DFT results

When LaRu$_{2}$Si$_{2}$N (No. 139) is calculated with r2SCAN (remark: without LO-TO splitting), the highest optical phonon frequency at Γ is 968 cm-1. We ran LDA on AgYSSe (R3m) and found that its heat of formation is -1.36 eV/atom. We ran HLE16 on CsRbNaAlH$_{6}$ (No. 216) (biaxial ε$_{∥}$ = -0.5%, (001) plane) and found that its mean high-frequency relative permittivity is 2.905, its n$_{avg}$ (long-wavelength limit, mean over directions) is 1.704 and its n$_{e}$ − n$_{o}$ is 0.002. We ran HISS on Sr4PbSe5 (I4/m) and found that its theoretical E$_{g}$ (direct) is 2.916 eV. When Pb7Se5Te2 (R-3m) is calculated with r2SCAN (remark: without LO-TO splitting), the highest optical phonon frequency at Γ is 145 cm-1. When BaLaAu2As2 (P-3m1) is calculated with mBEEF (remark: doubtful: it includes the strain energy of another functional's geometry), the heat of formation is -1.15 eV/atom. We ran r2SCAN+D3(BJ)-ATM on CaO$_{3}$ (No. 41) and found that its static dielectric constant is 8.8. We ran PBEsol on Ru$_{3}$Cu$_{2}$Al$_{5}$ (No. 123) and found that its V/N is 13.1 Å3/atom. When BaCdGa$_{2}$Al (No. 119) is calculated with HSE06, the electronic density of states near the Fermi level (within about 0.2 eV) is 0.256 states/eV per atom, the Hill shear modulus is 39.95 GPa, the Young's modulus E in the Hill approximation is 94.89 GPa, the elastic modulus C$_{11}$ is 96.65 GPa, the elastic modulus C$_{12}$ is 23.75 GPa and the elastic modulus C$_{13}$ is 30.07 GPa. When CaYS$_{2}$ (No. 166) is calculated with r2SCAN, the a is 3.935 Å, the c lattice constant is 19.56 Å, the D$_{calc}$ is 3.666 g/cm3 and the mean nearest-neighbor separation is 2.788 Å. When CsIrTe$_{2}$ (No. 194) is calculated with PET-MAD-S 1.6 (machine-learned potential), the lowest zone-centre optic mode frequency (negative when imaginary) is 24.20 cm-1. When ordered Mg$_{0.5}$Zn$_{0.5}$S$_{0.875}$Se$_{0.125}$ (No. 156) is calculated with PET-OMat-S (machine-learned potential), the Hill shear modulus is 22.92 GPa, the Young's modulus E in the Hill approximation is 60.88 GPa, the elastic modulus C$_{11}$ is 92.31 GPa, the elastic modulus C$_{12}$ is 45.08 GPa, the elastic modulus C$_{13}$ is 37.41 GPa and the elastic modulus C$_{33}$ is 106.5 GPa. When ordered Mg$_{0.25}$Hg$_{0.125}$Zn$_{0.625}$Se (No. 156) (uniaxially strained by -1.5% along [11-20]) is calculated with PBEsol, the V/N is 23.9 Å3/atom. When Al$_{5}$P$_{3}$BiSb (No. 160) is calculated with PBEsol, the V/N is 24.0 Å3/atom. We ran MN15 on ordered Ga$_{0.5}$Al$_{0.5}$P$_{0.5}$Sb$_{0.5}$ (No. 115) (at p = 3 GPa) and found that its theoretical E$_{g}$ (direct) is 2.249 eV. When MgCdZn$_{4}$O$_{6}$ (No. 156) is calculated with PET-OMAD-S (machine-learned potential), the lowest zone-centre optic mode frequency (negative when imaginary) is 37.58 cm-1, the mean phonon thermal conductivity κ$_{ph}$ at a temperature of 300 K is 11.85 W/m·K, the κ$_{L}$ perpendicular to c at 300 K is 15.11 W/m·K, the phonon thermal conductivity along the c-axis at 300 K is 5.327 W/m·K and the direction-averaged lattice contribution to the thermal conductivity at 300 K with every element isotopically pure is 12.57 W/m·K.